Simulation summary

We ran r²SCAN+rVV10 on Zn2Ge2AsP3 [C2] and found that its incompressibility is 83 GPa.
We ran r²SCAN, Reuss's bound at 300 K on orthorhombic calcium vanadium nitride (Ca3VN3) [Cmcm] and found that its BR (300 K, r2SCAN) is 90.1 GPa.
We ran Meep, on r²SCAN on cubic scandium zirconium oxide (ScZr3O) [Pm-3m] and found that its contrast for dense lines and spaces on the mask is 94.1 % and its mask ΔBF between two pitches is 14.0 nm.
When orthorhombic niobium gallium carbide (Nb6GaC4) [Cmcm] is calculated with phonons alone in PBEsol, at 300 K, the electron MFP at 300 K is 4.4 nm.
When C11b TaNi2 is calculated with r2SCAN meta-GGA, the mass per unit volume is 12.80 g/cm³, the energy above the convex hull of competing phases is 4 meV/atom, the cohesive energy is 6.07 eV per atom and the D(EF) is 0.39 per eV per atom.
When monoclinic Al2Si2O7 [C2/c] is calculated with r²SCAN, Reuss's bound at 300 K, the BR (300 K, r2SCAN) is 135.3 GPa.
When Tl12Sb [Im-3] is calculated with r2SCAN meta-GGA, the magnetic moment is 0.0 μ_B/atom.
When BaCaCd4 [P6/mmm] is calculated with r2SCAN meta-GGA, the G is 11 GPa and the modulus of elasticity in tension is 30 GPa.
When orthorhombic lanthanum rhodium silicide (La4Rh3Si) [Pmm2] is calculated with r2SCAN meta-GGA, the superconducting gap variation across the Fermi surface (r2SCAN, SOC-corrected where applicable) is 38 %, the r2SCAN London penetration depth λL in the clean limit, including any SOC correction is 89 nm, the clean-limit coherence length (r2SCAN, with any SOC correction) is 215 nm, the λ⟨ω²⟩ (r2SCAN, with any SOC correction) is 83 meV² and the logarithmic moment ω_log of the Eliashberg spectral function at the r2SCAN level, after any spin-orbit correction is 6.9 meV.
When Fe8Co2Ge [C2/m] (gap: HSE06) is calculated with r²SCAN, with independent particles, the film thickness required to reach an optical density of 3 at 193 nm is 67 nm, the optical constant n of the film at a wavelength of 193 nm is 1.43 and the Im(ñ) of the film at 193 nm is 1.64.
When hexagonal molybdenum monoarsenide [P-6m2] is calculated with r2SCAN meta-GGA, the ΔEf is -0.3 eV per atom.
We ran r²SCAN, from the optical spectrum on Ba5CdAl5 [P-6m2] and found that its intraband plasma energy ħω_p is 2.15 eV.
When tetragonal magnesium zinc selenide (MgZn4Se5) [I-4] (temperature: 300) is calculated with Boltzmann equation in r²SCAN+rVV10, the directionally averaged lattice thermal conductivity κL at 300 K from the r2SCAN phonon BTE is 13.43 W m⁻¹ K⁻¹, the minimum principal component of κph(300 K) from the BTE at the r²SCAN level is 12.85 W m⁻¹ K⁻¹, the max/min LTC anisotropy at 300 K (DFT-r2SCAN + BTE) is 1.07, the mean fractional phonon linewidth at T = 300 K from r²SCAN Boltzmann transport calculations is 0.96 % and the fraction of the phonon thermal conductivity carried by interband tunneling at 300 K (r2SCAN BTE) is 1.22 %.
We ran r2SCAN meta-GGA on cubic ytterbium monophosphide [Fm-3m] and found that its ΔEf is -1.4 eV per atom.
When the (10-12) surface plane of trigonal barium calcium oxide (Ba2CaO3) [P-3m1] is calculated with r2SCAN meta-GGA, the ionization energy is 3.2 eV.
When Na2Te4O9 [P-1] is calculated with r2SCAN meta-GGA, the mass per unit volume is 4.96 g/cm³, the energy above the convex hull of competing phases is -12 meV/atom and the cohesive energy is 3.76 eV per atom.
We ran r²SCAN+rVV10 on CaBi2 [Cmcm] and found that its principal plasma energy ratio ħω_p,mid/ħω_p,max is 0.95, its flat-surface absorptance averaged over the solar spectrum is 35 %, its luminous transmittance in daylight (10 nm film) is 26 %, its negative of the ratio of the real to the imaginary part of the permittivity at 1064 nm is 0.46, its 1064 nm reflectivity is 74 % and its reflectance contrast between polarisations at 1064 nm is 19 points.
When monoclinic NiTeO4 [P2/c] is calculated with HSE06 hybrid DFT, the calculated smallest direct gap is 2.69 eV.
We ran r2SCAN meta-GGA on Nb5W3 [Im-3m] and found that its ΔEf is 0.0 eV per atom.
When trigonal calcium magnesium phosphide (CaMg5P4) [P-3m1] is calculated with r2SCAN meta-GGA, the mass per unit volume is 2.31 g/cm³, the energy above the convex hull of competing phases is 21 meV/atom and the cohesive energy is 3.38 eV per atom.
When pilsenite (Bi4Te3) [R-3m] is calculated with r²SCAN+rVV10, the mean linear thermal expansion coefficient at 300 K within the full quasi-harmonic approximation (r2SCAN) is 15.5 10⁻⁶/K, the r²SCAN fraction of the positive part of CTE(300 K) compensated by modes with γi < 0 is 0.00 % and the adiabatic temperature rise per unit pressure at 300 K from dispersion-corrected r2SCAN is 10.35 K/GPa.
We ran r2SCAN meta-GGA on orthorhombic Pt-Sn compound PtSn4 [Ccce] and found that its incompressibility is 70 GPa.
When orthorhombic molybdenum diphosphide [Cmc2_1] is calculated with phonons alone in r²SCAN, at 300 K, the r2SCAN electron mean free path at 300 K is 16.7 nm.
When rhombohedral lanthanum gallium telluride (LaGaTe2) [R-3m] is calculated with r²SCANh, the ΔEf is -1.2 eV per atom.
When the (110) surface of CdInSbTe [Pca21] is calculated with r²SCAN+rVV10, the surface energy γ is 0.4 J m-2.
We ran r2SCAN meta-GGA on tetragonal Mo-Ni-Cu compound MoNi5Cu2 [I4/mmm] (spin-orbit: if heavy) and found that its logarithmic moment ω_log of the Eliashberg spectral function at the r2SCAN level, after any spin-orbit correction is 20.2 meV and its electron–phonon coupling constant times mean square phonon energy is 165.1 meV².
We ran r2SCAN meta-GGA on tetragonal lanthanum rhodium phosphide (LaRhP) [I4_1md] and found that its ΔEf is -1.4 eV per atom.
We ran r2SCAN meta-GGA on monoclinic calcium gold germanide (CaAu4Ge2) [C2/m] and found that its ΔEf is -0.3 eV per atom.
When tetragonal nickel scandium oxide (Ni2ScO4) [I4_1/a] is calculated with r2SCAN meta-GGA, the mass per unit volume is 5.64 g/cm³, the energy above the convex hull of competing phases is 68 meV/atom and the cohesive energy is 5.55 eV per atom.
When orthorhombic vanadium aluminum boride (VAlB4) [Immm] is calculated with r2SCAN meta-GGA, the G is 189 GPa and the modulus of elasticity in tension is 441 GPa.
We ran r2SCAN meta-GGA on the (001) surface plane of monoclinic copper scandium selenide (CuScSe2) [C2/m] and found that its surface energy γ is 0.3 J m-2.
When monoclinic dimolybdenum trisulfide [P2_1/m] is calculated with r2SCAN meta-GGA, the ρλ product is 26.6 10⁻¹⁶ Ω m², the ρλ figure of merit along the optimum axis is 10.4 10⁻¹⁶ Ω m², the ρ0λ along the worst transport axis is 154.5 10⁻¹⁶ Ω m² and the spin polarization of the current (negative for minority spin) is 5 %.